Within PBEsol ΔSCF on r2SCAN+rVV10 geometries, a surface Ni atom (bonded to 6 Al and 4 Ni, and to C of the adsorbate; 0.1 Å below the adsorbate-free surface's top heavy atom; one of 2 alike) beside reacted hexafluorobutadiene (split into 2 × F (on Al) and C4F4 (on Al and Ni)) on pristine NiAl (110) facet (adsorbate coverage of 1.08 per nm²) (remark: its lab check passed, but had no case like this; other products may be lower) is found to have a BE(Ni 2p3/2) relative to the Fermi edge with single-line experimental calibration of 852.79 eV and an EB(Ni 2p3/2) − EB(substrate Ni 2p3/2) of -0.08 eV.
A surface Ni atom (bonded to 4 Si, and to Cl of the adsorbate; 0.2 Å above the adsorbate-free surface's top heavy atom) beside intact adsorbed SiH3Cl on clean (010) face of orthorhombic NiSi (Pnma, shortest axis b) (adsorbate coverage of 0.89 per nm²) was studied in r2SCAN ΔSCF on r2SCAN+rVV10 geometries (remark: its lab check passed, but had no case like this; the thin slab distorts; the surface is metastable, as it has a lower form; partly dissociated, with a bond stretched by over 18%; its calibration, in a metal, may not carry over; at best metastable, as a reacted form is lower), where its BE(Ni 2p3/2) relative to the Fermi edge with single-line experimental calibration equals 852.92 eV.